Computed values

* SiH₄(a) → SiH₃(a) + H(a) on the Mo(110) surface with a preadsorbed silicon density of 10.7 atoms/nm², 1.12 nm² cell: rev-vdW-DF2 length of the breaking Si-H bond in the transition state 1.63 Å, modulus of the imaginary harmonic frequency of the transition structure on a rigid slab 209 cm^-1, q_ads(TS), net Bader charge -0.10 e, E_ZPE(TS) − E_ZPE(IS) -0.06 eV